Compound; Space group; Method; Result
Pb3Ga10GeO20; C2/m, no. 12; r2SCAN shifted to the HSE06 gap; "lowest photon energy with direct absorption coefficient α_dir ≥ 1 μm⁻¹ 4.68 eV; theoretical absorption onset relative to the band gap 0.34 eV; lowest photon energy with direct absorption coefficient α_dir ≥ 10 μm⁻¹ 5.12 eV; optical absorption coefficient for vertical transitions at a wavelength of 589 nm 0.00 per μm; ideal solar conversion efficiency of a 0.5 micron thick PV cell without phonon-assisted absorption 0.0 %"
LiIn2CrF6; Fm-3m, no. 225; r2SCAN + SOC; orbital moment μ_L of Cr for spins parallel to the a axis -0.026 Bohr magnetons